Formula & Symmetry & System & Functional & Remark & E_f [eV] \\
\hline
orthorhombic Ti2NbN3 & Immm, orthorhombic & neutral V_Nb, 30-atom supercell, referenced to the pure elements & DFT-PBEsol & doubtful: it includes the strain energy of another functional's geometry & 2.18 \\
trigonal MgYAg & P31m, trigonal & neutral Ag_Y, 27-atom supercell, referenced to the pure elements & DFT-PBEsol & - & 1.20 \\
rhombohedral NaTlO2 & R-3m, rhombohedral & neutral V_Na, 28-atom supercell, referenced to the pure elements & MACE-MPA-0 (machine-learned potential) & - & 3.04 \\
orthorhombic In3Al3PAs5 & Pmm2, orthorhombic & neutral As_In (site 2 of 3), 24-atom supercell, referenced to the pure elements & revTPSS & doubtful: it includes the strain energy of another functional's geometry & 1.69 \\
InGa3TeSe3 & P3m1 & neutral Ga-on-In antisite, under -0.75% of biaxial strain in the (0001) plane (on the ordered crystal's own axes), 32-atom cell, from the pure elements & PBE+D3(BJ) & - & -0.24 \\
chalcopyrite BeSiAs2 & I-42d, tetragonal & neutral Si_Be, 32-atom supercell, referenced to the pure elements & PET-OMat-S (machine-learned potential) & - & 2.19 \\
monoclinic NaScZn4N4 & P2/m, monoclinic & neutral V_N (next to 1 Na, 2 Sc and 4 Zn), 30-atom supercell, referenced to the pure elements & MACE-MPA-0 (machine-learned potential) & - & 1.51 \\
thortveitite (scandium disilicate) & C2/m, monoclinic & neutral V_O (site 3 of 3), 33-atom supercell, referenced to the pure elements & DFT-PBEsol & - & 5.96 \\
orthorhombic Ru3Pt & Imm2, orthorhombic & neutral Ru_Pt, in the ruthenium-rich limit, using a cell of 36 atoms & DFT-PBEsol & - & -0.23 \\
tetragonal LaNi2P2 & I4/mmm, tetragonal & neutral V_Ni, 25-atom supercell, referenced to the pure elements & DFT-PBE & - & 0.78 \\
trigonal Sn3CGe2 & P3m1, trigonal & neutral V_Sn (next to 1 C), 24-atom supercell, referenced to the pure elements & DFT (LDA) & doubtful: it includes the strain energy of another functional's geometry & 2.09 \\
α-Sn & Fd-3m & neutral Sn interstitial, 32-atom cell, from the pure elements & DFT (LDA) & doubtful: it includes the strain energy of another functional's geometry & 1.80 \\
cubic GaIn3N4 & P-43m, cubic & neutral V_Ga, 32-atom supercell, referenced to the pure elements & SevenNet-0 (machine-learned potential) & - & 7.31 \\
hexagonal ZnAg3 & P63/mmc, hexagonal & neutral Ag_Zn, in the silver-rich limit, using a cell of 24 atoms & MACE-MPA-0 (machine-learned potential) & - & 0.04 \\
orthorhombic K2SbNbO6 & Pmm2, orthorhombic & neutral K_Sb, 40-atom supercell, referenced to the pure elements & DFT (LDA) & doubtful: it includes the strain energy of another functional's geometry & 6.50 \\
ε-ditungsten carbide & - & neutral W_i, in the carbon-rich limit, using a cell of 27 atoms & PET-MAD-S 1.6 (machine-learned potential) & - & 7.26 \\